Calculated properties

* trigonal FeCo4 in P-3m1, trigonal: BEEF-vdW near-Fermi-level density of states (DOS, window half-width ≈ 0.2 eV) 0.952 states/eV per atom, spin polarization near E_F -59.94 %, largest atomic spin magnetic moment 2.356 μ_B
* Mn2Fe3Co2, (110)-oriented slab, slab thickness of about 11 Å, indexed in the ordered cell, Co atoms nearest the surface replaced with Pt: PBEsol (remark: doubtful: the cells may be in different spin or electronic states, so their differences needn't come from the stated change) near-Fermi-level density of states (DOS, window half-width ≈ 0.2 eV) 1.218 states/eV per atom, spin polarization near E_F -11.71 %
* cubic SmCu2In(110) in Fm-3m, cubic, film thickness 4.7 Å: PBEsol+SOC (remark: not the ground state) near-Fermi-level density of states (DOS, window half-width ≈ 0.2 eV) 2.836 states/eV per atom
* Ta8Mo in I4/mmm: r²SCAN+rVV10+SOC near-Fermi-level density of states (DOS, window half-width ≈ 0.2 eV) 1.179 states/eV per atom
* monoclinic Ti2V3Si4(100) in P2_1/c, monoclinic, film thickness 12.1 Å: PBEsol near-Fermi-level density of states (DOS, window half-width ≈ 0.2 eV) 0.570 states/eV per atom
* tetragonal RhPt(110) in I4_1/amd, tetragonal, film thickness 6.8 Å: r²SCAN+SOC near-Fermi-level density of states (DOS, window half-width ≈ 0.2 eV) 1.534 states/eV per atom
* RuRhCoAl in P3m1: HISS near-Fermi-level density of states (DOS, window half-width ≈ 0.2 eV) 0.328 states/eV per atom, spin polarization near E_F -2.53 %, largest atomic spin magnetic moment 2.486 μ_B
* tetragonal Y3PdAg2 in P4/mmm, tetragonal: vdW-DF3-opt2 near-Fermi-level density of states (DOS, window half-width ≈ 0.2 eV) 0.730 states/eV per atom